Crystal, Space group, Case, Method, Remark, Result
WMoGe2, P-6m2, "(11-20) facet, 9.5 Å film", r2SCAN, -, mean nearest-neighbor separation 2.521 Å; vertical distance between the film's topmost and bottommost nuclei 8.871 Å; separation of the closest pair of atoms 2.372 Å
Ca3Cu4Ga4, I-42m, "Al substituting for Ga, 1 in 12", r2SCAN, -, density of electronic states g(E) within roughly 0.4 eV on either side of the Fermi level 0.438 states/eV per atom
Nb3SnS6, P6322, "Ta substituting for Nb (site 2 of 2), 1 in 12", HSE06, -, density of electronic states g(E) within roughly 0.4 eV on either side of the Fermi level 0.253 states/eV per atom
Mo2Mn3Fe, R-3m, -, PBEsol, -, net magnetic moment μ 0.04 Bohr magnetons per atom
Ca4O3F2, C2/m, -, HSE03, -, effective mass of electrons 0.53 m₀
Nb4V2C3, P31m, -, PBEsol, -, density of electronic states g(E) within roughly 0.2 eV on either side of the Fermi level 0.565 states/eV per atom
Pd3Cu2, P4/mmm, "(101) facet, 10.8 Å film", HSEsol, doubtful: it includes the strain energy of another functional's geometry, γ_surf 1.80 J m⁻²
MnCoGa2, I4/mmm, "aluminum-on-gallium substitution (AlGa), 1 in 16", PET-OMat-S (machine-learned potential), -, energy of substitution -0.44 eV
VRu3, P6_3/mmc, "(10-10) facet, 4.7 Å film", r2SCAN, -, mean nearest-neighbor separation 2.501 Å; vertical distance between the film's topmost and bottommost nuclei 2.895 Å; separation of the closest pair of atoms 2.488 Å
BaCa3Mg4P4H4, I4mm, -, vdW-DF3-opt2, doubtful: it includes the strain energy of another functional's geometry, ΔH_f -0.83 eV atom⁻¹
In3NP2, P3m1, under +0.8% of biaxial strain in the (0001) plane ({111} on the underlying cubic axes), HSE03, -, calculated energy of the lowest unoccupied state relative to the highest occupied state 0.000 eV
Pt3CuAl2, P4/mmm, -, PBEsol, -, ΔH_f -0.76 eV atom⁻¹
Co3Ni5, Cmmm, "aluminum-on-nickel substitution (AlNi) (site 3 of 3), 1 in 20", r2SCAN, doubtful: it includes the strain energy of another functional's geometry, energy of substitution -0.84 eV
Ti4Pt4GeSi3, R3m, "neutral Ti vacancy (site 4 of 4), 36-atom cell, from the pure elements", PBEsol, -, formation energy E_f 4.53 eV
Mg6GaSn, P4/mmm, "neutral gallium on the magnesium site (GaMg) (next to 4 Ga and 8 Mg), 32-atom cell", LDA, -, density of electronic states g(E) within roughly 0.4 eV on either side of the Fermi level 0.370 states/eV per atom
Mg15Y, P-6m2, "copper-on-magnesium substitution (CuMg) (site 1 of 5), 1 in 45", r2SCAN, -, energy of substitution 0.48 eV
W3Mo5, Im-3m, "neutral molybdenum-site vacancy (VMo) (next to 8 Mo), 32-atom cell, W-rich", r2SCAN+SOC, doubtful: it includes the strain energy of another functional's geometry, formation energy E_f 3.22 eV
Pb3SnS4, Pmn2_1, -, GW (G0W0 from r2SCAN), -, calculated maximum gap around the Fermi energy 1.038 eV; calculated energy of the lowest unoccupied state relative to the highest occupied state 1.038 eV
K2AgAuS2, C2/m, "(010) facet, 6.3 Å film", HSE06, -, calculated electronic band gap 3.06 eV
Mg4Co, C2/c, "(001) surface, 3.9 Å film", rMS-RPBEl, doubtful, electron work function 3.33 eV
Ca5Zn4Ga, P4/mmm, "(101) surface, 3.5 Å film", r2SCAN, doubtful, density of electronic states g(E) within roughly 0.2 eV on either side of the Fermi level 0.918 states/eV per atom
Sr8RhAu2, C2/m, "(010) surface, 9.6 Å film", rev-vdW-DF2, -, electron work function 2.67 eV
SrLaCo, Cmcm, "(100) facet, 5.9 Å film", r2SCAN, doubtful: a label or description may not fit the structure that was computed, density of electronic states g(E) within roughly 0.2 eV on either side of the Fermi level 0.793 states/eV per atom; spin polarisation near the Fermi level 13.26 %; largest local magnetic moment (spin contribution) 1.716 μB
CoAg2Cu3, P-3m1, "(11-20) surface, 8.0 Å film", PBEsol, -, density of electronic states g(E) within roughly 0.2 eV on either side of the Fermi level 0.626 states/eV per atom; spin polarisation near the Fermi level -37.89 %; largest local magnetic moment (spin contribution) 1.796 μB
Mg2Si, Pnma, "(010) surface, 10.4 Å film", LDA, doubtful: it includes the strain energy of another functional's geometry, γ_surf 1.03 J m⁻²
TaMo, C2/m, -, r2SCAN, -, volume per atom 16.7 Å³ per atom
Y3Au2Ge4, C2/m, "(001) surface, 16.0 Å film", r2SCAN, -, mean nearest-neighbor separation 2.670 Å; vertical distance between the film's topmost and bottommost nuclei 14.15 Å; separation of the closest pair of atoms 2.452 Å
akimotoite (MgSiO3), R-3, "antimony-on-silicon substitution (SbSi), 1 in 8", r2SCAN+D3(BJ)-ATM, -, net spin magnetisation per cell 1 μB; largest local magnetic moment (spin contribution) 0.149 μB
FrHClBr, Pm, -, HSE06, -, calculated maximum gap around the Fermi energy 5.454 eV; calculated energy of the lowest unoccupied state relative to the highest occupied state 5.454 eV
Pd4Cu3In2, C2/m, -, r2SCAN, -, ΔH_f -0.34 eV atom⁻¹
Zr6MoW3, Amm2, -, PBEsol, doubtful: it relaxed to a cell whose proportions differ from the given one's by over 8%, ΔH_f 0.14 eV atom⁻¹
La4GeBiTe2, P2/m, "Hf substituting for La (next to 1 Bi, 2 Ge and 3 Te), 1 in 16", HSE06, -, density of electronic states g(E) within roughly 0.4 eV on either side of the Fermi level 0.308 states/eV per atom